DFT results

Q: What does DFT (r2SCAN) give for Ta2W5Mo5 in C2/m?
A: The atomic volume is 16.1 Å3/atom.

Task: estimate the hybrid DFT (HSE06) result for trigonal BaIr$_{2}$O$_{6}$ in No. 162.
Answer: theoretical minimum vertical gap between the valence and conduction bands 1.38 eV

Q: What does r²SCAN+rVV10 give for orthorhombic Ba$_{2}$InSbTe$_{5}$ in No. 36?
A: The E above hull is 0.0 meV atom⁻¹, the cohesive energy per atom is 3.62 eV per atom, the mass density is 5.84 g/cc and the spin-orbit-corrected formation energy per atom is -1.122 eV per atom.
Experiment gives Ba2InSbTe5 (orthorhombic) a density of 6 g/cm³ (153 K, calculated from X-ray cell).

Task: estimate the DFT (r2SCAN) result for Cu2S in P21.
Answer: per-atom electron population of the occupied Cu(3d) states 9.7, occupied Cu 3d band center relative to the Fermi level -2.42 eV, per-atom electron population of the occupied S(3p) states 4.9 and occupied S 3p band center relative to the Fermi level -4.39 eV

Q: What does DFT (r2SCAN) give for orthorhombic V$_{5}$Si in No. 65?
A: The smallest vanadium–vanadium separation d$_{min}$ is 2.51 Å and the minimum V–Si interatomic distance is 2.57 Å.

Q: What does DFT (r2SCAN) give for monoclinic NiCr$_{2}$Se$_{4}$ in No. 12?
A: The net spin moment is 0.00 Bohr magnetons per atom.

Task: estimate the DFT (r2SCAN) result for tetragonal Y$_{2}$O$_{2}$(SeO$_{4}$) in No. 142.
Answer: hole effective mass in the ab plane 1.5 m₀ and hole effective mass along c 13 m₀

Q: What does hybrid DFT (HSE06) give for monoclinic Rb$_{2}$NaUS$_{4}$ in No. 10?
A: The theoretical minimum vertical gap between the valence and conduction bands is 2.32 eV.

Task: estimate the r²SCAN+rVV10 result for monoclinic KLiTiSe$_{3}$ in No. 15.
Answer: V$_{zz}$(K) 0.87 ×10²¹ V/m², asymmetry parameter of the electric field gradient at K 0.90, magnitude of C$_{Q}$(K) 1.26 MHz, position of the highest-frequency peak in the potassium NQR spectrum 0.711 MHz, V$_{zz}$(Li) 0.046 ×10²¹ V/m² and asymmetry parameter of the electric field gradient at Li 0.19

Task: estimate the DFT (r2SCAN) result for cubic K$_{2}$URuO$_{6}$ in No. 225.
Answer: magnitude of C$_{Q}$(Ru) 90.8 MHz, position of the highest-frequency peak in the ruthenium NQR spectrum 27.3 MHz, V$_{zz}$(O) 6.55 ×10²¹ V/m², asymmetry parameter of the electric field gradient at O 0.28, magnitude of C$_{Q}$(O) 4.05 MHz and position of the highest-frequency peak in the oxygen NQR spectrum 1.20 MHz

Q: What does DFT (r2SCAN) give for rhombohedral Ti$_{4}$VS$_{8}$ in No. 166?
A: The volume dependence of the magnetic moment, ∂ln m/∂ln V is 1.25 and the bulk modulus B is 59.2 GPa.

Task: estimate the r²SCAN+rVV10 result for monoclinic NpI$_{4}$ in No. 15.
Answer: electron effective mass m* 31.00 m₀

Q: What does r²SCAN+rVV10 give for orthorhombic MgHg$_{2}$Se$_{3}$ in No. 44?
A: The V$_{zz}$(Mg) is -0.27 ×10²¹ V/m², the asymmetry parameter of the electric field gradient at Mg is 0.57, the magnitude of C$_{Q}$(Mg) is 1.28 MHz and the position of the highest-frequency peak in the magnesium NQR spectrum is 0.364 MHz.

Task: estimate the DFT (r2SCAN) result for Ba2Al2Si3 in C2/m.
Answer: imaginary part of the dielectric constant due to interband transitions at 0.5 eV 10, imaginary part of the dielectric constant due to interband transitions at 0.75 eV 9.5, imaginary part of the dielectric constant due to interband transitions at 1 eV 9.0, imaginary part of the dielectric constant due to interband transitions at 1.25 eV 10, imaginary part of the dielectric constant due to interband transitions at 1.5 eV 12 and imaginary part of the dielectric constant due to interband transitions at 2 eV 14

Task: estimate the r²SCAN+rVV10 shifted to the HSE06 gap result for monoclinic C$_{11}$H$_{8}$FN$_{3}$O in No. 7.
Answer: optical absorption edge at 1 μm⁻¹ (direct transitions only) 3.22 eV, theoretical absorption onset energy minus bandgap 0.19 eV, optical absorption edge at 10 μm⁻¹ (direct transitions only) 3.31 eV, direct absorption coefficient at 589 nm 0.00 per μm and photovoltaic efficiency limit of a 0.5 μm film from direct optical transitions 2.5 %

Task: estimate the hybrid DFT (HSE06) result for monoclinic LiMn$_{5}$Cl$_{12}$ in No. 12.
Answer: theoretical band gap 0.45 eV

Task: estimate the DFT (r2SCAN) result for hexagonal Y$_{3}$PdPtAgIn$_{3}$ in No. 174.
Answer: DOS at the Fermi level (SOC included) 0.49 per eV per atom

Task: estimate the r²SCAN shifted to the HSE06 gap result for trigonal Rb$_{3}$Cm(PO$_{4}$)$_{2}$ in No. 164.
Answer: RI at 589 nm (polarization ⊥ c) 1.63 and index of refraction along c at a wavelength of 589 nm 1.62

Q: What does DFT (r2SCAN) give for tetragonal Co$_{5}$Zn$_{2}$AlB$_{2}$ in No. 127?
A: The per-atom electron population of the occupied B(2p) states is 2.7 and the occupied B 2p band center relative to the Fermi level is -4.71 eV.

Q: What does DFT (r2SCAN) give for orthorhombic Ba$_{2}$Mg$_{3}$Zn$_{6}$ in No. 65?
A: The V$_{zz}$(Ba) is 2.05 ×10²¹ V/m², the asymmetry parameter of the electric field gradient at Ba is 0.68, the magnitude of C$_{Q}$(Ba) is 11.7 MHz and the position of the highest-frequency peak in the barium NQR spectrum is 6.30 MHz.

Task: estimate the DFT (r2SCAN) result for tetragonal RuRh$_{2}$Pt in No. 123.
Answer: C$_{11}$ 571 GPa, C$_{12}$ 119 GPa, C$_{13}$ 198 GPa, C$_{33}$ 460 GPa, C$_{44}$ 164 GPa and C$_{66}$ 122 GPa

Q: What does r²SCAN+rVV10 give for rhombohedral KNa$_{2}$PuCl$_{6}$ in No. 146?
A: The saturation magnetization is 0.21 T.

Q: What does DFT (r2SCAN) give for NiIrSe6 in P-1?
A: The E above hull is 65 meV atom⁻¹, the cohesive energy per atom is 3.59 eV per atom, the mass density is 6.53 g/cc and the spin-orbit-corrected formation energy per atom is -0.218 eV per atom.

Task: estimate the r²SCAN+rVV10 result for Rb3Ce3ThSe8 in R-3m.
Answer: spin splitting between the valence band edges 0.02 eV and energy separation between the spin-up and spin-down conduction band minima 0.04 eV